DFT results

cubic RhLaP (P213); r2SCAN meta-GGA; field gradient Vzz (La) 0.83 ×10²¹ V/m²; field gradient's asymmetry (La) 0.00; quadrupole coupling size (La) 4.12 MHz; highest NQR line (La) 0.883 MHz; field gradient Vzz (Rh) 9.13 ×10²¹ V/m²; field gradient's asymmetry (Rh) 0.00
Ba6Sr12Ca (R-3); r2SCAN meta-GGA; field gradient Vzz (Ba) -1.84 ×10²¹ V/m²; field gradient's asymmetry (Ba) 0.25; quadrupole coupling size (Ba) 10.5 MHz; highest NQR line (Ba) 5.31 MHz; field gradient Vzz (Ca) -0.66 ×10²¹ V/m²; field gradient's asymmetry (Ca) 0.00